First-principles data

With r²SCAN+rVV10, we obtain for K₄Pu₃SbTe₈ [R3̄m] a site moments (Pu) of 4.98 μB.
Calculations on NpTa4O12 [I4/mmm] with r²SCAN yield a site moments (Np) of 2.70 μB.
Calculations on Rb₂PuO₂Br₄ [C2/m] with r²SCAN+U yield a site moments (Pu) of 1.63 μB and a site moments (O) of -0.11 μB.
Calculations on Li₄RhO₄ [P1̄] with r²SCAN yield a site moments (Rh) of 0.55 μB.
With r²SCAN, we obtain for Y2ScAuC [P4/mmm] a site moments (Sc) of 0.03 μB.
With r²SCAN+rVV10, we obtain for Fr₂LiGdBr₆ [Fm3̄m] a site moments (Gd) of 6.97 μB.
Calculations on Tl3Ce2YS6 [C2/m] with r²SCAN+rVV10 yield a site moments (Ce) of 0.99 μB.
Calculations on MgMnVF₆ [P4₂nm] with r²SCAN+U yield a site moments (Mn) of 4.25 μB and a site moments (V) of -2.28 μB.